First-principles data

AlZr (Cmcm), off-center N_Al / DFT (r2SCAN) (remark: may depend on the cell's size) / point-defect relaxation volume from a 192-site supercell calculation: -4.8 Å^3 / nearest defect atom–Zr distance: 2.09 Å / displacement of the N defect atom from its site center: 1.13 Å
ZrO2 + 6.25 at.% Ge (cation basis), orthorhombic Pbca, antipolar, Zr30Ge2O64 SQS supercell, one configuration, matched to the polar phase's (111) plane at 0% biaxial strain, own lowest-energy orientation / r²SCAN+rVV10 (remark: not checked against measurements) / relative energy with respect to the ferroelectric Pca2_1 film: 18.7 meV per formula unit
aluminium nitride (AlN), Ni_i / hybrid DFT (HSE06) (remark: a lower state may be missing; this method missed its lab check on levels) / FWHM at 300 K of the luminescence from hole capture by a centre of charge 0: 0.67 eV
bare ruthenium(0001), reaction RuO4 → RuO3* + O* at a full inhibitor layer of trimethylamine (bound by NMe3 → C3H8N* + ½ H2; 3.2 per nm²), 1.57 nm² surface unit cell / rev-vdW-DF2//r²SCAN+rVV10 (remark: not checked against measurements; from a constrained structure, not a true saddle) / ΔE_TS (vs. separated reactants): -3.77 eV / ΔE_TS, inhibited minus uninhibited surface, each at its best site: 0.77 eV
CH2CHCH2O* → CHCHCH2O* + H* on Co(0001) / RPBE//rev-vdW-DF2 / activation energy (E_a) relative to the adsorbed reactant state: 0.68 eV
(111)-oriented CoSi2 with a bare surface ending in the atomic planes Si, Co, Si, Hf atom (bonded to 4 N, and to 3 Co of the surface) of intact adsorbed Hf(NEtMe)4, at a coverage of 0.91/nm² / PBEsol ΔSCF on r²SCAN+rVV10 geometries (remark: not checked against measurements; less sure for a transition metal in a compound) / core-level Hf 4f7/2 binding-energy shift (relative to Hf bonded to 4 N in gaseous Hf(NEtMe)4, after adding the adsorbate-free surface's work function): 0.99 eV
gallium monoarsenide (GaAs), N_As-v_As pair, charge 0, spin 1/2, about C1 symmetry, nucleus: Ga with 4 As at 2.45 to 2.46 Å, 4.09 Å from the atom with the most spin / hybrid DFT (HSE06) (remark: this charge is never the stable one) / Voronoi spin population of the atom: 0.022 electrons / atomic s spin population ρ_s (PAW sphere): 0.006 electrons / integrated p spin density inside the atomic PAW sphere: 0.010 electrons / N_d↑ − N_d↓ in the atom's PAW sphere: 0.003 electrons
the reaction CCHCHCHCC* → CHCHCHC* + C2* on Si-terminated tetragonal WSi2(112) / harmonic transition-state theory on rev-vdW-DF2 (remark: this method missed its lab check on barriers) / log10(k_1/s⁻¹), forward step, T = 200 °C: -5.2 / log10(k_1/s⁻¹), forward step, T = 300 °C: -2.0 / log10(k_1/s⁻¹), forward step, T = 400 °C: 0.3 / base-10 logarithm of the per-site reverse rate constant in s⁻¹ at 300 °C and unit coverages: 4.5
the reaction Mo(OH)Cl4* → MoOCl4* + H* on Si-terminated tetragonal MoSi2(112) / harmonic transition-state theory on optB88-vdW//rev-vdW-DF2 (remark: the same calculation in rev-vdW-DF2 missed its lab check on barriers; the surface itself rearranges) / base-10 logarithm of the per-site reverse rate constant in s⁻¹ at 300 °C and unit coverages: 2.2
amorphous InGaZnO4 (cooled at 270 K/ps), In atom (bonded to 6 O at 2.11 to 2.35 Å), defect-free, quenched sample 7 / HSE06 on r²SCAN geometries (remark: such values missed their lab check, which had only other elements; a learned potential made the glass) / C_Q (e²qQ/h) of ¹¹⁵In: -190 MHz
Ruddlesden-Popper Sr5Ti4O13, (001) film clamped to the lattice of SrRuO3, space group Ccc2, the ideal Ruddlesden-Popper cell's axes a ≤ b / r²SCAN+rVV10 (remark: not checked against measurements; functionals disagree on whether it's polar; its symmetry isn't settled) / average a-axis polar displacement of titanium atoms: 0.017 Å / average polar displacement of Ti along b: 0.017 Å / polar displacement parallel to c averaged over titanium sites: 0.000 Å
titanium aluminium carbide 312 MAX phase / TASK (remark: not checked against measurements) / total Fermi surface area, summed over both spins: 15.1 Å⁻² / Fermi velocity averaged over the Fermi surface: 4.77 ×10⁵ m/s / Fermi-level DOS per atom: 0.273 states/(eV atom)